DFT results

orthorhombic antipolar HfO2 (space group No. 61, Pbca) containing calcium on 3.12% and tungsten on 3.12% of its cation sites, σ = 0, single SQS configuration, Hf30CaWO64 by r2SCAN+rVV10 → mean Bader charge of Ca 1.58 e, mean Bader charge of Hf 2.73 e, mean Bader charge of W 3.14 e, mean Bader charge of O -1.35 e
Ca-doped polar orthorhombic HfO2 (Pca2₁) with Ca on 6.25% of cation sites and charge-compensating vacancies on 3.12% of O sites, in-plane lattice fixed to the polar phase's (111) plane at +2% biaxial strain, most stable orientation of this phase, one Hf30Ca2O62 special quasirandom structure by r2SCAN+rVV10 → mean Bader charge of Ca 1.59 e, mean Bader charge of Hf 2.73 e, mean Bader charge of O -1.37 e